First-principles data

amorphous TiO2 network, reaction Ti-O + HF → Ti-F + H-O of one molecule with one Ti-O bond, one bond chosen for a low-lying TS, d(Ti–O) = 1.88 Å, ∠Ti–O–Ti = 94° and 131° from this bond, 6 O on the attacked Ti, 3 Ti on the leaving O
functional: PBE0-D3(BJ) on r2SCAN+rVV10 geometries
remark: a learned potential made the glass; the attacked bond doesn't fully break; a higher saddle may lie on the way
theoretical zone-centre energy gap of the cell at the reaction's saddle point: 4.96 eV

amorphous InGaZnO_x (In/Ga/Zn molar ratio 1/3/2), O atom (bonded to 2 Ga and 1 Zn; 2.84 Å from the defect) at interstitial H (charge +1; as a hydroxyl; nearest metals Zn at 2.2 Å, Zn at 2.4 Å, Ga at 2.4 Å, Zn at 2.5 Å and Zn at 2.5 Å)
functional: r²SCAN
remark: not checked against measurements; a learned potential made the glass; without the cell's charged background, about 0.2 eV higher per unit of positive charge; with the core hole its sign may differ
O 1s BE shift (initial state only) vs. mean O BE of the defect-free film: 0.26 eV
initial-state ΔBE(O 1s) vs. the same atom without the defect: -0.09 eV